First-principles data

Within DFT-r2SCAN, an In atom (bonded to 6 O; 3.13 Å from the defect) at interstitial H (charge -1; as a hydroxyl; nearest metals Ga at 2.5 Å, Zn at 2.5 Å, In at 2.7 Å, Zn at 3.0 Å and In at 3.1 Å) in low-density non-crystalline InGaZnO4 (mass density 5.24 g/cm³) (remark: not checked against measurements; a learned potential made the glass; it may ionize in a larger cell; metals trap two of the electrons, and in HSE06 such forms are almost never as stable as charge +1; includes a lasting rearrangement of the glass; without the cell's charged background, about 0.2 eV higher per unit of positive charge; with the core hole its sign may differ) is found to have an In 1s XPS binding energy shift (initial-state approximation) referenced to the mean of all In sites in the defect-free film of -0.70 eV and an initial-state contribution to the In 1s binding energy shift, referenced to the same atom with no defect present of -0.40 eV.